DFT results

elementary step CH3C(CH)CH2* + O* → CH2C(CH)CH2* + OH* on Ru(10-15) / harmonic transition-state theory on RPBE//rev-vdW-DF2 / log10(kf/s⁻¹) at 200 °C, per site at unit coverages: -5.6 / log10(kf/s⁻¹) at 300 °C, per site at unit coverages: -2.5 / log10(kf/s⁻¹) at 400 °C, per site at unit coverages: -0.3 / lg(k_rev/s⁻¹) at 300 °C, site-normalised, unit coverages: -2.9
the reaction Si2H6* → SiH3SiH2* + H* on Mo(110) precovered with 1.7 (CH3)3CN per nm², 1.75 nm² cell / harmonic transition-state theory on rev-vdW-DF2 (remark: this method missed its lab check on clean surfaces' barriers; an adsorbed state may be short-lived; only a state on top of the layer, and a chemisorbed one may have been missed; it may split as it lands; the saddle is mainly another motion than the bond's breaking) / log10 of the forward rate coefficient in s⁻¹ at 200 °C: 11.2 / log10 of the forward rate coefficient in s⁻¹ at 300 °C: 11.3 / log10 of the forward rate coefficient in s⁻¹ at 400 °C: 11.3